SiH2 on clean monoclinic HfO2(-111), coverage 0.76 per nm², intact | r²SCAN+rVV10 (remark: not checked against measurements; a bond of the surface opens) | adsorption energy (negative if bound) -1.99 eV